bare Mo(110) surface, O atom (bonded to C and Si) of intact adsorbed (3-aminopropyl)triethoxysilane, surface coverage 0.65 nm⁻²; PBEsol ΔSCF on r2SCAN+rVV10 geometries (remark: its lab check passed, but had no case like this; the hole is probably overscreened in this small cell; a charge-transfer final state, so the main line may lie higher); O 1s core-level binding energy relative to EF (calibrated against one experimental peak): 533.02 eV
hydroxylated α-cristobalite SiO2(101) (single silanols, 4.9 OH/nm²), O atom (in a molecule with no bond to the surface; bonded to P; accepting 2 H bonds from O) of intact adsorbed PO(OMe)3, surface coverage 0.61 nm⁻²; HSE06 ΔSCF on r2SCAN+rVV10 geometries (remark: its lab check passed, but had no case like this); O 1s core-level binding energy (CLBE, from the surface's pre-adsorption vacuum level, aligned to one measured peak): 537.49 eV; XPS chemical shift of O 1s from the substrate component: -0.46 eV
hydroxylated α-Al2O3(0001), with 15.3 bridging OH per nm², O atom (in Cl2OV; bonded to V; accepting an H bond from O) of the adsorbed product of the step O-H* + VOCl3 → O-VOCl2* + HCl, coverage 0.73 per nm²; PBEsol ΔSCF on r2SCAN+rVV10 geometries (remark: its lab check passed, but had no case like this; the product may have lower forms; less sure, as electrons probably drifted into a level that the hole pulls down); O 1s core-level binding energy (CLBE, from the surface's pre-adsorption vacuum level, aligned to one measured peak): 535.00 eV; XPS chemical shift of O 1s from the substrate component: 0.66 eV
(001)-oriented monoclinic HfO2 after surface hydroxylation (7.6 × 10¹⁴ OH/cm² in bridging sites), surface O atom (bonded to H and 2 Hf, and to Hf of the adsorbate; level with the adsorbate-free surface's top heavy atom) beside the adsorbed product of the step O-Hf(C5H5)(NMe2)2* + H2O → O-Hf(C5H5)(NMe2)(OH)* + HNMe2 (earlier: HfCp(NMe2)3 binds at O-H and loses NMe2 as HNMe2), surface coverage 0.95 nm⁻²; HSE06 ΔSCF on r2SCAN+rVV10 geometries (remark: its lab check passed, but had no case like this; the product may have lower forms); O 1s core-level binding energy (CLBE, from the surface's pre-adsorption vacuum level, aligned to one measured peak): 537.39 eV; XPS chemical shift of O 1s from the substrate component: 2.08 eV